Ag7 Se8 Sr4 (P3m1, No. 156) | r²SCAN | bulk modulus K: 48 GPa
Ge2 Ir1(201) surface (Cmce, No. 64) | r²SCAN | electron work function: 4.8 eV
K7 La1 O24 Rh1 Ta7 (R3m, No. 160) | r²SCAN | shear elastic modulus: 117 GPa | Young's modulus of elasticity: 291 GPa
Ni8Ir (I4/mmm) | r²SCAN | shear elastic modulus: 111 GPa | Young's modulus of elasticity: 287 GPa
stannite Cu$_2$ZnSiSe$_4$ | HSE06 with spin-orbit coupling | ΔE$_g$ (smallest vertical gap minus band gap, HSE06 with SOC): 0.00 eV | decrease in the HSE06 bandgap on including SOC: 0.07 eV
PbCeSi2O8 (I-4m2) | r²SCAN | net magnetic moment μ: 0.0 μ_B/atom
ordered BaSn$_{0.5}$Si$_{0.5}$As$_2$ (C2/c, No. 15) | r²SCAN | theoretical band gap: 1.1 eV
B1 P2 Rb4 (R$\bar{3}$m, No. 166) | HSE06 | theoretical band gap: 0.0 eV